Simulation summary

unsupported (011) nanosheet comprising 4 cationic layers of orthorhombic Pca21-HfO2, polar axis c, with 3 H2O taken up on each face and 1 × (H⁺ taken off on the positive face and H⁺ added on the negative face) per 37 Å² cell | r2SCAN+rVV10 (remark: not checked against measurements; the bare film is only metastable) | reaction energy per cell of the bare film taking up H2O (negative when exothermic): -10.344 eV
SiO2 (amorphous, free surface OH: 1.4 nm⁻²), etch step (*O)3Si(OH) + HF(g) + HF(g) → (*O)3SiF + HF(g) + H2O(g) (HF replacing OH, with a second HF as the proton's relay), at the Si that starts bonded to O at 1.62, O at 1.64, O at 1.64 and O at 1.66 Å, whose 1.62 Å bond breaks, 1.45 nm² cell | r2SCAN+rVV10 (remark: not checked against measurements; one patch of a glass that a learned potential made; one site of one small amorphous model; the surface is metastable, as it has a lower form) | co-adsorption energy of the two reactant molecules (negative if bound): -1.38 eV